Q: What does SG4 give for an Ag substitutional on Mg in Al₇MgBa₂ (space group P-4m2, #115) (on 1 of 4 sublattice sites)?
A: The substitution energy is -0.21 eV.

Q: What does r²SCAN give for the Cr₄Mo₃(110) surface (space group I4/mmm, #139) (8.4 Å slab)?
A: The nearest-neighbor distance averaged over all atoms is 2.429 Å, the film thickness measured between the outermost atomic centers is 6.453 Å and the shortest interatomic distance is 2.342 Å.